DFT results

compound  space group  system  method  remark  result  experiment
SnGe3S2Se2  Pm  neutral Ge-on-S antisite (Ge_S) (next to 1 Ge and 2 Sn), 32 atoms per supercell  rVV10  -  average nearest-neighbor outward relaxation at the defect site 0.117 Å; maximum host-atom displacement 0.259 Å  -
WNbSe3Te  P3m1  -  DFT (LDA)  doubtful  mean density of states in a window of roughly ±0.4 eV centred on E_F 0.446 states/eV per atom  -
InAl3Ag4  P-6m2  -  PET-OMAD-S (machine-learned potential)  -  G_VRH 21.48 GPa; Hill Young's modulus E_H 59.71 GPa; elastic stiffness coefficient c11 109.3 GPa; elastic stiffness coefficient c12 66.17 GPa; elastic stiffness coefficient c13 86.37 GPa; elastic stiffness coefficient c33 135.8 GPa  -
PtPd5Ge3 (010)  Amm2  film thickness 17.3 Å  DFT-PBEsol  -  mean density of states in a window of roughly ±0.2 eV centred on E_F 0.265 states/eV per atom  -
Fe2Mn2NbTi  Cmc21  -  DFT (LDA)  -  V/N 11.9 Å³ per atom  -
rock-salt SnSe (110)  -  film thickness 14.7 Å  DFT-r2SCAN  -  work function Φ 4.20 eV  SnSe (Pnma): work function 3.9 eV
MoWTaN3  P3m1  P atom occupying a N lattice site (P_N) (next to 3 Mo and 3 Ta), sublattice concentration 1/12  DFT-PBEsol  -  mean density of states in a window of roughly ±0.4 eV centred on E_F 0.430 states/eV per atom  -
YLaSi  I4/mmm  -  DFT-PBE  -  mean density of states in a window of roughly ±0.4 eV centred on E_F 1.041 states/eV per atom  -
α-quartz GeO2  P3221  (0001) surface, 9.5 Å film  DFT-PBEsol  -  conduction band minimum below the vacuum level 4.72 eV  -
TlYS2  R-3m  Sn substituting for Y, 25% Sn  DFT-r2SCAN  -  calculated maximum bandgap in the neighbourhood of the Fermi energy 0.589 eV; calculated electronic gap between occupied and empty levels 0.000 eV  -
WC-type MoN (11-20)  P-6m2  film thickness 7.1 Å  DFT-PBEsol  -  ⟨d_NN⟩ 2.102 Å; vertical distance between the film's topmost and bottommost nuclei 5.557 Å; minimum distance between any two atoms 2.053 Å  -
CoFeTe2  P-4m2  -  rev-vdW-DF2  -  unit cell dimension a 3.785 Å; lattice parameter c 5.956 Å; D_calc 7.201 g/cc; ⟨d_NN⟩ 2.466 Å; average layer spacing d_avg 5.956 Å  -
GaAlIn2O6  Cm  -  DFT (LDA)  -  V/N 11.9 Å³ per atom  -
Pd2GeSi  Pm  -  DFT-PBEsol  -  D_calc 8.579 g/cc; ⟨d_NN⟩ 2.463 Å; conventional unit cell angle β 90.14 deg; average nearest-neighbor distance around Pd (CN = 10) 2.694 Å  -
Si2N2O  Cmc21  (010) surface, 5.5 Å film  DFT-r2SCAN  -  conduction band minimum below the vacuum level 3.41 eV  -
TaSi3C2Ge2  P3m1  (11-20) surface, 6.7 Å film  DFT-PBEsol  -  work function Φ 4.76 eV  -
MgK2H2F2 (001)  I4/mmm  film thickness 13.3 Å  DFT-PBEsol  -  ionisation energy 4.25 eV  -
SnTi3 (001)  Cmcm  film thickness 4.7 Å  DFT-PBE  -  mean density of states in a window of roughly ±0.2 eV centred on E_F 1.935 states/eV per atom  -
spinel Sn3N4  Fd-3m  neutral Sn vacancy (V_Sn) (4-fold site), 28-atom simulation cell, Sn-rich chemical potentials  DFT (LDA)  doubtful: it includes the strain energy of another functional's geometry  defect formation enthalpy ΔH_f 8.26 eV  -
NiPtGeSi (100)  P21  film thickness 14.6 Å  PET-OMat-S (machine-learned potential)  -  surface energy 0.69 J/m^2  -
SnGe2SeTe2 (010)  P3m1  film thickness 4.2 Å  vdW-DF  doubtful: it includes the strain energy of another functional's geometry  surface energy 0.20 J/m^2  -
MoReO6  -  two-dimensional structure  AM05  doubtful  mean density of states in a window of roughly ±0.4 eV centred on E_F 0.212 states/eV per atom  -
In2CdSeS3  P1  -  rSCAN  -  electron effective mass 0.20 mₑ  -
wurtzite AlN (10-10)  P63mc  film thickness 13.5 Å  TPSS  -  conduction band minimum below the vacuum level 2.82 eV  AlN (wurtzite, P63mc): electron affinity 1.9 eV (298 K)
SnHfS2Se2  Pm  two-dimensional structure, 1L  r2SCAN+rVV10  doubtful  work function Φ 6.16 eV  -
Sn2SSe (100)  Pmn21  film thickness 8.2 Å  vdW-DF  doubtful: it includes the strain energy of another functional's geometry  surface energy 0.38 J/m^2  -
C  -  two-dimensional structure  r2SCAN+rVV10  doubtful  work function Φ 4.31 eV  -
CuNaO  I4/mmm  neutral Cu vacancy (V_Cu), supercell size: 36 atoms, reference: pure elements  PBE+D3(BJ)  doubtful: it includes the strain energy of another functional's geometry  defect formation enthalpy ΔH_f 1.32 eV  -
SnGa2Ti2Ge  P4mm  As atom occupying a Sn lattice site (As_Sn), sublattice concentration 1/4  optB88-vdW  -  mean density of states in a window of roughly ±0.4 eV centred on E_F 0.509 states/eV per atom  -
wurtzite ZnTe  P63mc  (11-20) surface, 6.5 Å film  HSE06@PBE  -  conduction band minimum below the vacuum level 3.22 eV  ZnTe (F-43m): electron affinity 3.5 eV (approximate value)
SnGe2N4  P21/m  -  RPBE  -  electron effective mass 0.19 mₑ  -
21R-SiC  -  N atom occupying a C lattice site (N_C) (site 6 of 7), 4.76% N-doped  DFT-PBEsol  -  unit cell dimension a 3.073 Å; lattice parameter c 52.75 Å; mean dopant-site bond length (CN = 4) 1.900 Å; relative change in volume per atom -0.527 %  -